Simulation summary

| crystal | symmetry | system | theory | remark | result |
|---|---|---|---|---|---|
| isolated slab with 8 metal-atom layers built from bulk ferroelectric Pca21 ZrO2 in the (101) orientation | - | polar axis: c, cell: 1x2 (74 Å²), positive face: F⁻ added, negative face: F replaces O, 3 of each per cell | r2SCAN+rVV10 | not checked against measurements | energy of the parent bulk crystal relative to the bulk monoclinic (P21/c) phase 34.8 meV per cation; vacuum level offset ΔE_vac (positive polar face minus negative polar face) 1.19 eV; shift in bulk-based ionization potential from the bare-slab value (averaged over both surfaces) 0.38 eV |
| AlHCl2(ads) → AlCl2(ads) + H(ads) on Al-terminated Al3Ta(110) | - | - | rev-vdW-DF2 | this method puts whole depositions too far uphill | energy change of the surface reaction, each species adsorbed on its own 0.69 eV |
| amorphous In-Ga mixed oxide with a molar In-to-Ga ratio of 1:1 | - | O atom (of a hydroxyl; neighbours In at 2.17 Å (which has 6 O), In at 2.29 Å (7 O), In at 2.31 Å (5 O); H at 0.979 Å; 0.98 Å from the defect) at interstitial H (charge -1; as a hydroxyl; nearest metals In at 2.4 Å, Ga at 2.5 Å, In at 2.5 Å, In at 2.7 Å and Ga at 3.0 Å) | HSE06 ΔSCF on r2SCAN geometries | a learned potential made the glass; metals trap two of the electrons, and in HSE06 such forms are almost never as stable as charge +1; includes a lasting rearrangement of the glass; without the cell's charged background, about 0.2 eV higher per unit of positive charge | O 1s XPS binding energy shift vs. the mean over O atoms in the defect-free film 0.38 eV |
| solid C16H48SSi8 (SMILES C[Si](C)(C)[Si]1([Si](C)(C)C)S[Si]([Si](C)(C)C)([Si](C)(C)C)[Si](C)(C)[Si]1(C)C) | - | molecular crystal, space group P2/c, 2 formula units per primitive cell | r2SCAN-D4//rev-vdW-DF2 | the same calculation in rev-vdW-DF2 missed its lab check on differences between like compounds | static-lattice sublimation energy 117.7 kJ mol⁻¹; subl. enthalpy (298 K, ΔE_static − 2RT approximation) 112.7 kJ mol⁻¹; van der Waals (D4) contribution to the static-lattice sublimation energy 91.2 kJ mol⁻¹ |
| a free-standing (001) film of 6 cation layers cut from θ (C2/m) Al2O3 | - | indexed on a 11.8 × 2.9 × 5.6 Å cell, 2×1 cell, with 2 H2O taken up on each face per 34 Å² cell | one-shot HSE06 on r2SCAN+rVV10 orbitals and geometries | not checked against measurements; sensitive to the arrangement of H; the k-mesh can miss a band edge | mean ionization potential (IP) of the top and bottom surfaces 7.85 eV; E_vac − E_CBM averaged over both faces 1.19 eV; calculated energy band gap (counting any surface states) 6.66 eV |
| low-density a-InGaZnO4 (ρ = 4.75 g/cm³) | - | O atom (bonded to 1 In and 3 Zn; 3.47 Å from the defect) at interstitial H (charge +1; as a hydroxyl; nearest metals Ga at 2.5 Å, In at 2.8 Å, In at 2.9 Å, In at 3.0 Å and In at 3.0 Å) | HSE06 on r2SCAN geometries | such values missed their lab check; a learned potential made the glass; includes a lasting rearrangement of the glass | NQCC C_Q for ¹⁷O -1.08 MHz |
| gaseous Al(SiH3)2 | - | name: bis(silyl)aluminium | ωB97X-D3(BJ) | - | Hirshfeld charge on Al 0.23 e; Hirshfeld charge on each silyl ligand -0.11 e; Hirshfeld Nα − Nβ for the Al atom 0.73; Hirshfeld spin population on each silyl ligand 0.13 |
| formation of N* and Si* from SiN* on a γ-TiAl(110) slab terminated by its Al layer | - | - | rev-vdW-DF2 | this method missed its lab check | forward barrier Ea,fwd, referenced to the adsorbed reactant 0.29 eV |
| a-SiCN:H (39 at.% H, Si36N22C28H54) | - | reaction Si-H + NH3 → Si-NH2 + H2 of one molecule with one Si-H bond, r(Si–H) = 1.49 Å, one bond selected for low ETS, attacked Si CN = 1 (H) + 1 (N) + 2 (C), leaving H CN = 1 (Si) | PBE0-D3(BJ) on r2SCAN+rVV10 geometries | the glass is a bond-switching model | calculated Γ-point band gap of the cell before the molecule is introduced 5.67 eV; calculated Eg (supercell, Γ, pre-reaction complex) 5.69 eV; calculated Γ-point band gap of the product supercell 5.68 eV |
| the reaction Ru(chd)(CO)* → Ru(CO)* + chd* on Ru(10-15) | - | chd: 1,3-cyclohexadiene | harmonic transition-state theory on optB88-vdW//rev-vdW-DF2 | the same calculation in rev-vdW-DF2 missed its lab check on barriers | base-10 logarithm of the forward reaction rate constant in s⁻¹ at 200 °C 6.8; base-10 logarithm of the forward reaction rate constant in s⁻¹ at 300 °C 8.0; base-10 logarithm of the forward reaction rate constant in s⁻¹ at 400 °C 8.9; log10 of the reverse rate coefficient in s⁻¹ per surface site at 300 °C, for unit coverages of the reacting species 4.3 |
| CaF2 | Fm-3m | Na on Ca's site, charge -1, atom: Ca with 8 F at 2.30 to 2.38 Å, 3.8 Å from the defect | r2SCAN meta-GGA | - | ground-state partial charge on calcium from Bader analysis 1.69 e; Bader charge difference Δq of Ca (defective minus pristine crystal) 0.00 e |
| Ti(N(CH3)2)2Cl2 adsorbed on Al-terminated Al3Ti(110) | - | - | rev-vdW-DF2 | this method missed its lab check | ΔE_ads (negative for stable adsorption) -2.17 eV; energy of formation from Ti(s), CH4(g), NH3(g), HCl(g) and H2(g) -2.13 eV |
| zirconium | P63/mmc, hexagonal | interstitial Ag diffusion | optB86b-vdW on r2SCAN geometries | not checked against measurements | transition-state solution energy of Ag, highest saddle, vs. elemental bulk Ag 2.61 eV |
| SiH4 on the clean W-terminated WC(0001) surface | - | molecular adsorption, coverage 1.14 nm⁻² | RPBE | at best metastable, as a reacted form is lower in r2SCAN+rVV10 | shortest Si_ads–W_surf bond distance 2.57 Å |
| Si(111), with one H on each top Si atom | - | band of the skeletal bend at N bonded to two C and Hf (mixed with the skeletal bend at Hf bonded to three N and Si; 3 modes per cell) at the reacting site after the step Si-H* + Hf(NEtMe)4 → Si-Hf(NEtMe)3* + HNEtMe, 1.2 nm² cell | r2SCAN+rVV10 | the product may have lower forms | intensity-weighted mean harmonic frequency 421 1/cm; harmonic freq. (deuterated, H → D) 373 1/cm |
| isolated neutral Co–Cs atom pair | - | unrestricted formalism, lowest electronic state obtained | scalar-relativistic r2SCAN | - | expectation value of the total spin-squared operator S² at r = 0.7 Å 0.00; expectation value of the total spin-squared operator S² at r = 0.8 Å 0.00; expectation value of the total spin-squared operator S² at r = 0.9 Å 0.00; expectation value of the total spin-squared operator S² at r = 1 Å 0.00; expectation value of the total spin-squared operator S² at r = 1.1 Å 0.00; expectation value of the total spin-squared operator S² at r = 1.2 Å 0.00 |
| rs-AlN with 8.33 cation% Ga | - | σ = 0, single SQS configuration, Al44Ga4N48 | r2SCAN+rVV10 | - | lattice constant a 4.050 Å |
| reaction Co(CO)(NO)(PH3)(g) + e⁻ → Co(NO)(PH3)⁺(g) + CO(g) + 2e⁻ | - | - | r2SCAN-D4//ωB97X-D3(BJ) | not checked against measurements; a ground state's spin is unsure | thermochemical reaction threshold ΔE(0 K) 8.70 eV |
| zinc-blende GaP | F-43m | Au on Ga's site, net spin 3 μB at charge +1 and 2 μB at charge 0 | HSE06 hybrid DFT | the spin is unsure | trap level Et − Ev (+/0) 0.07 eV; trap depth Ec − Et (+/0) 2.19 eV |
| amorphous Ga2O3 | - | O atom (bonded to 3 Ga at 1.82 to 1.92 Å), defect-free, quenched sample 1 | HSE06 on r2SCAN geometries | such values missed their lab check; a learned potential made the glass | NQCC C_Q for ¹⁷O 5.55 MHz |
| an isolated pair of neutral He and Zr atoms | - | lowest electronic state found, head-on collision, by centre-of-mass energy | scalar-relativistic r2SCAN | not checked against measurements; r2SCAN's free Zr atom has a configuration that isn't the lowest in CCSD(T) | closest-approach distance at 1 eV 1.668 Å; closest-approach distance at 3 eV 1.445 Å; closest-approach distance at 10 eV 1.180 Å; closest-approach distance at 30 eV 0.915 Å; closest-approach distance at 100 eV 0.642 Å |
| the gas-phase dissociative electron attachment e⁻ + C3F6 → CF3CCF2⁻ + F | - | parent molecule: hexafluoropropene | CCSD(T)//ωB97X-D3(BJ) | not checked against measurements | thermochemical reaction threshold ΔE(0 K) 2.08 eV |
| a-InGaZnO (In:Ga:Zn = 2:1:1) | - | O atom (neighbours Ga at 1.82 Å (which has 4 O), In at 2.08 Å (5 O), In at 2.23 Å (6 O); 3.39 Å from the defect) at an O vacancy (charge 0; the missing O was bonded to 3 In and 1 Zn; nearest metals Zn at 1.7 Å, In at 1.8 Å, In at 2.2 Å, In at 2.6 Å and Zn at 3.5 Å), broadened by 1 eV, energy scale aligned to the experimental peak of ZnO | r2SCAN with a full core hole | such values missed their lab check; a learned potential made the glass | O K-edge absorption onset at a cross section of 0.25 Mb 531.54 eV; center of gravity of the O K-edge absorption from 528 to 548 eV 538.40 eV; position of the 1st of 2 absorption peaks at the O K edge 534.2 eV; absorption peak position E_peak at the O K edge (peak 2 of 2) 537.2 eV |
| wurtzite AlN with Be on 18.8% of the cation sites and compensating vacancies on 6.25% of the N sites | - | stress-free, one quasi-random Al39Be9N45 cell | DFT (PBEsol) | - | stiffened longitudinal acoustic velocity along c 10.40 km/s |
| amorphous SiO2 surface with an OH density of 4.1 nm⁻² | - | MoO2Cl2 adsorbed on a full inhibitor layer of 1,2,4-triazole (bound by triazole + OH* → C2H2N3* + H2O; 3.4 per nm²), less one molecule per cell,, surface cell area 1.45 nm², p = 10 Pa | transition-state theory on r2SCAN+rVV10 | not checked against measurements; one patch of a glass that a learned potential made; the slab has a lower form; with estimated vibrations | base-10 logarithm of the equilibrium fractional coverage of the intact adsorbate at 400 °C, without reactions -5.3 |
| dissociation of adsorbed CH2N into adsorbed HCN and H on Si/Ti-terminated C54 TiSi2(131) (a < b < c setting) | - | - | harmonic transition-state theory on rev-vdW-DF2 | this method missed its lab check on barriers | base-10 logarithm of the forward reaction rate constant in s⁻¹ at 200 °C 1.9; base-10 logarithm of the forward reaction rate constant in s⁻¹ at 300 °C 3.8; base-10 logarithm of the forward reaction rate constant in s⁻¹ at 400 °C 5.2 |
| interstitial N at the coincidence interface of B20 CoSi(001) with Ti(0001) | - | one solute atom per 1.15 nm², matched at 6:15 surface cells, rotated by 0°, Ti strained by 3.4% and -0.5% | r2SCAN meta-GGA | this method missed its lab check; an idealized interface, with no sites tried inside the Ti; the partner has distorted; the host has moments that may be an artifact; the interface was relaxed in a higher electronic state; the conductor would break within itself first | Rice-Wang change in work of separation per solute atom, solute on the Ti fracture surface (negative if embrittling) -0.67 eV; change in ideal work of separation per area, solute remaining on the Ti surface -0.09 J/m² |
| Ir3V | Pm-3m, cubic | - | DFT (PBEsol) | not checked against measurements | resistivity–mean free path product, constant-λ approximation 10.2 ×10⁻¹⁶ Ω m² |
| gaseous Sn(NH2)3⁻ | - | singlet, anion of: triamidotin | ωB97X-D3(BJ) | - | Sn–N distance (center to ligand) 2.129 Å; minimum N-Sn-N angle 92 degrees; θ_max(N–Sn–N) 93 degrees |
| beta-silicon carbide | - | F(C) center, 3C polytype, charge +2, spin 1/2, about C3v symmetry, nucleus: C with 4 Si at 1.87 to 1.89 Å, 4.53 Å from the atom with the most spin, mean of 6 alike | r2SCAN on HSE06 geometries | probably depends on the cell's size | N↑ − N↓ in the atom's Voronoi cell 0.004 electrons |
| free-standing (001)-cut membrane of rutile-structured GeO2 (P42/mnm) comprising 7 cationic layers | - | unpassivated | r2SCAN+rVV10 | not checked against measurements | layer-resolved ECoN averaged over both slab faces, cation layer 1 from the surface 4.0; layer-resolved ECoN averaged over both slab faces, cation layer 2 from the surface 5.8; layer-resolved ECoN averaged over both slab faces, cation layer 3 from the surface 6.0; layer-resolved ECoN averaged over both slab faces, cation layer 4 from the surface 6.0 |
| gas-phase elimination of an atomic chlorine anion from TaFCl2⁻ to leave TaFCl | - | - | ωB97M-V//ωB97X-D3(BJ) | not checked against measurements; a ground state's spin is unsure | energy of dissociation at 0 K 2.58 eV |